At the PBEsol on r²SCAN geometries level, platinum diffusion via vacancies in dititanium nitride (Ti$_{2}$N) [P4$_{2}$/mnm] (on Ti's site, paired with a vacancy of Ti) (remark: not checked against measurements) shows an impurity–vacancy binding energy (positive if attractive) of 0.66 eV.
At the ωB97X-D3(BJ) level, gaseous AuCl(NH3)⁻ (doublet, in loosely held pieces, anion of: amminechlorogold) shows a r(Au-Cl) of 2.427 Å and a r(Au-N) of 3.601 Å.
At the DD-r²SCAN level, a defect pair of a substitutional zinc atom and a lithium interstitial in silicon-I (net spin 1 μB at charge 0 and 0 μB at charge -1) (remark: such values missed their lab check) shows a ħω_eff, charge state q = 0, along the 0/-1 configuration coordinate of 22 meV, a Franck–Condon shift d$_{FC}$ in charge state -1, from the geometry of charge state 0 of 0.12 eV, a Huang–Rhys factor in charge state -1, starting from the geometry of charge state 0 of 4.2, a ħω_eff, charge state q = -1, along the 0/-1 configuration coordinate of 28 meV and a luminescence band width at 0 K for capture of an electron by the defect with charge 0 of 0.14 eV.
According to transition-state theory on optB88-vdW//r²SCAN+rVV10, RuO4 adsorbed on a full inhibitor layer of butyltrihydroxysilane (bound by Si(nBu)(OH)3 → SiC4H11O3* + H*; 2.8 per nm²) on amorphous SiO$_{2}$ with a methylated surface, used as a model of SiOCH, having 2.8 Si-CH$_{3}$ and 1.4 OH per square nanometer (1.45 nm² cell) (remark: not checked against measurements; one patch of a glass that a learned potential made; the slab may have a lower form; with estimated vibrations) has an activation energy for molecular desorption from the Arrhenius equation at 250 °C of 0.49 eV, a common logarithm of k$_{des}$ in s⁻¹ for the molecularly adsorbed species leaving intact at 150 °C of 9.6, a common logarithm of k$_{des}$ in s⁻¹ for the molecularly adsorbed species leaving intact at 250 °C of 10.7 and a common logarithm of k$_{des}$ in s⁻¹ for the molecularly adsorbed species leaving intact at 350 °C of 11.5.
According to r2SCAN meta-GGA, O interstitial in a stack of amorphous Ta$_{2}$O$_{5}$ between two TiN(001) electrodes (1.9 Å from the electrode's outer plane at interface 1, 8.6×10¹³ per cm²) (remark: one site in one model; the defect moves or rebonds away from this site) has an electrons donated by the defect to the electrode (Bader) of -0.69, an O–Ta bond length, the shortest bond of the O atom of 1.97 Å and a net Bader charge of the O atom of -1.24 e.
At the HSE06 on r²SCAN geometries level, an In atom (bonded to 6 O; 3.88 Å from the defect) at interstitial H (charge -1; as H on metal; nearest metals Ga at 1.5 Å, Ga at 2.5 Å, In at 2.6 Å, In at 3.0 Å and In at 3.1 Å) in amorphous indium gallium zinc oxide with an atomic ratio of In:Ga:Zn = 2:2:1 (remark: such values missed their lab check, which had only other elements; a learned potential made the glass; usually not the lowest form at this charge; includes a lasting rearrangement of the glass) shows a quadrupole coupling constant C_Q of ¹¹⁵In of 207 MHz.
At the r2SCAN meta-GGA level, Si at the Σ7 (321)[-111] symmetric tilt grain boundary in bcc Mo (substituting for Mo 2.9 Å from the boundary plane, one solute atom per 0.93 nm²) (remark: this method missed its lab check) shows a segregation energy relative to a substitutional site in bulk Mo (negative = favorable segregation) of -0.19 eV.
At the PBEsol on r²SCAN geometries level, the (111) ISF in boron arsenide (BAs) [F$\bar{4}$3m] (with 10×10²⁰ free holes per cm³) (remark: not checked against measurements) shows a planar fault energy of 24.5 mJ/m².